| Formula | Space group | System | Method | Remark | Isotropic component of the ¹⁷⁷Hf hyperfine tensor [MHz] | ¹⁷⁷Hf dipolar HFC A_dip (A∥ = A_iso + 2A_dip) [MHz] |
|---|---|---|---|---|---|---|
| monoclinic HfO2 | P2_1/c | Tc dopant on a Hf site, charge -2, spin 1/2, about C1 symmetry, nucleus: Hf with 7 O at 2.03 to 2.27 Å, 3.13 Å from the atom with the most spin | r2SCAN on HSE06 geometries | hardly checked against measurements for such a metal; the isotropic part lacks core polarization | 11.2 | -0.17 |